{"formula": "ScAlN2", "sg": "R3m", "xc": "DFT (LDA)", "remark": "doubtful", "hole mass (harmonic mean over directions) [m_e]": 3.778}
{"formula": "CaCd2GeSi", "sg": "I4mm", "xc": "MACE-MPA-0 (machine-learned potential)", "shear modulus (Hill average) [GPa]": 9.22, "Young's modulus (Hill average) [GPa]": 26.07, "elastic constant C11 [GPa]": 82.26, "elastic constant C12 [GPa]": 28.03, "elastic constant C13 [GPa]": 35.83, "elastic constant C33 [GPa]": 90.42}
{"formula": "BSiPN4", "sg": "R3", "xc": "PET-OMat-S (machine-learned potential)", "remark": "without LO-TO splitting", "top optical phonon [cm⁻¹]": 1358}
{"formula": "Fe3Co2Pd", "sg": "P2/m", "xc": "DFT-PBEsol", "remark": "doubtful", "lattice constant a [Å]": 3.861, "lattice constant b [Å]": 3.195, "lattice constant c [Å]": 6.048}
{"formula": "Ag3Zn", "sg": "Pm-3m", "xc": "SCAN", "calculated band gap [eV]": 0.00}
{"formula": "ZnPbF6", "sg": "R-3", "xc": "DFT-r2SCAN", "density [g/cm³]": 7.007, "mean distance to the nearest neighbour [Å]": 2.120, "lattice constant a [Å]": 6.587, "lattice constant c [Å]": 7.315, "mean distance from the Zn site to its 12 nearest neighbours [Å]": 2.557}
{"formula": "Sn2CuIn", "sg": "P4/mmm", "xc": "SCAN", "energy of formation [eV per atom]": 0.29}
{"formula": "Hf3SnO8", "sg": "I-42m", "xc": "DFT-r2SCAN", "mean electronic relative permittivity": 4.672, "long-wavelength refractive index (mean over directions)": 2.162, "birefringence (extraordinary less ordinary index)": -0.094}
{"formula": "TiCrSn2O8", "sg": "Immm", "xc": "DFT-PBEsol", "density of states within about 0.4 eV of the Fermi level [states/eV per atom]": 0.233, "spin polarisation near the Fermi level [%]": 99.95, "shear modulus (Hill average) [GPa]": 98.13, "Young's modulus (Hill average) [GPa]": 255.6, "largest spin moment on one atom [μB]": 1.774, "Poisson's ratio (Hill average)": 0.302}
{"formula": "ScInAl2N4", "sg": "P2/m", "xc": "MS2", "calculated band gap [eV]": 2.17}
{"formula": "LaPt4Al3", "sg": "R-3m", "case": "+2.25% biaxial strain in (11-20), no Poisson relaxation", "xc": "DFT-HSE06", "lowest optical phonon at the zone centre (negative if imaginary) [cm⁻¹]": 59.90}
{"formula": "BaCaIrAgN", "sg": "Imma", "xc": "HISS+SOC", "calculated band gap [eV]": 0.00}
{"formula": "InGaAlAs3", "sg": "P3m1", "case": "ε = +3% along [0001], all other strain components zero", "xc": "PET-MAD-S 1.6+D3(BJ) (machine-learned potential)", "energy relative to the unstrained cell [meV/atom]": 8.522, "uniaxial stress, positive in tension [GPa]": 3.708}
{"formula": "NbMo3Se7Te", "sg": "P3m1", "case": "external pressure of 4.5 GPa", "xc": "r²SCAN+D3(BJ)", "remark": "without LO-TO splitting", "top optical phonon [cm⁻¹]": 352}
{"formula": "Mg2SnSiP4", "sg": "I-4", "xc": "DFT-PBEsol", "long-wavelength refractive index (mean over directions)": 3.025}
{"formula": "InB5P3Sb3", "sg": "P3m1", "xc": "DFT-HSE06", "volume [Å³ per atom]": 16.9}